Simulation summary

AM05 run on ZrNb3Pt8 [Immm] finished: density of states within about 0.4 eV of the Fermi energy = 0.428 states/eV per atom
v2-sregTM run on CuIrAl10 [Pmmm], +2.25% shear strain between [010] and [001] finished: density of states within about 0.4 eV of the Fermi energy = 0.333 states/eV per atom
OFR2 run on IrFeBi2O8 [Cmmm] finished: density of states within about 0.4 eV of the Fermi energy = 0.463 states/eV per atom, spin polarization around the Fermi energy = -42.13 %, maximum site-projected spin moment = 3.671 μ_B
r2SCAN run on monoclinic CoRhNi4Al8 [P2/m] finished: density of states within about 0.4 eV of the Fermi energy = 0.235 states/eV per atom